Formula & Symmetry & System & Theory & Remark & Result \\
\hline
tetragonal Hf2AuCu & P4/mmm, no. 123 & - & rMS-RPBEl & - & volume per atom 18 Å^3/atom \\
cubic Nd3InN & Pm-3m, no. 221 & - & PBEsol+U+SOC & - & DOS within ~0.2 eV of EF 0.440 states/eV per atom; maximum site-projected spin moment 2.869 μ_B; largest single-atom μ_orb (magnitude) 2.024 μ_B \\
trigonal SrMoF6 & P312, no. 149 & under biaxial strain of +0.8% in the (11-20) plane & PET-OMat-S (machine-learned potential) & - & minimum optical phonon frequency ω_min at the Γ point (imaginary modes negative) 55.11 cm^-1 \\
tetragonal InGaAl2Sb4 & I-4, no. 82 & - & r2SCAN & - & minimum optical phonon frequency ω_min at the Γ point (imaginary modes negative) 56.68 cm^-1 \\
tetragonal Li5PS & P4/mmm, no. 123 & ε_[001] = +0.8%, uniaxial & r2SCAN & - & average lateral strain -0.192 % \\
cubic Ir7Ga & Fm-3m, no. 225 & - & MS-B86bl & doubtful: it includes the strain energy of another functional's geometry & formation enthalpy -0.1 eV atom⁻¹ \\
monoclinic LaS2 & P21/c, no. 14 & in the LaSe2 lattice & HSE06 & - & calculated band gap 1.6 eV \\
rhombohedral InCrO2 & R-3m, no. 166 & - & optB88-vdW & doubtful & degree of spin polarisation around EF 63.63 % \\